Simulation summary

compound  space group  case  functional  remark  result  measured
(010) orthorhombic Mo3WSi8 surface  Immm, orthorhombic  d_slab = 3.9 Å  r2SCAN+rVV10  -  near-Fermi-level density of states (DOS, window half-width ≈ 0.2 eV) 1.024 states/eV per atom  -
NbWSe4  Cm  sheet, 1 layer  DFT-PBE  -  near-Fermi-level density of states (DOS, window half-width ≈ 0.2 eV) 0.583 states/eV per atom  -
(100) monoclinic Ni2GeSi surface  P21, monoclinic  d_slab = 4.6 Å  DFT-r2SCAN  -  near-Fermi-level density of states (DOS, window half-width ≈ 0.2 eV) 0.383 states/eV per atom  -
tetragonal NiAg3  P4/mmm, tetragonal  -  DFT-PBEsol  doubtful  near-Fermi-level density of states (DOS, window half-width ≈ 0.2 eV) 0.554 states/eV per atom  -
(100) tetragonal SrRu2As2 surface  I4/mmm, tetragonal  d_slab = 8.3 Å  DFT (LDA)  -  near-Fermi-level density of states (DOS, window half-width ≈ 0.2 eV) 0.783 states/eV per atom  -
hexagonal MnZn3  P63/mmc, hexagonal  -  AM05  -  near-Fermi-level density of states (DOS, window half-width ≈ 0.2 eV) 0.440 states/eV per atom; electron spin polarization in an energy window around EF -23.08 %; maximum atom-resolved spin moment 3.211 μB  MnZn3 (α): ordered moment 2.5 μB (for Mn, neutron diffraction)
(11-20) trigonal WAlN2 surface  P3m1, trigonal  d_slab = 4.5 Å  vdW-DF-C09  -  near-Fermi-level density of states (DOS, window half-width ≈ 0.2 eV) 0.247 states/eV per atom  -
(10-10) rhombohedral Hf2CO surface  R-3m, rhombohedral  d_slab = 3.7 Å  DFT-PBE  -  near-Fermi-level density of states (DOS, window half-width ≈ 0.2 eV) 0.629 states/eV per atom  -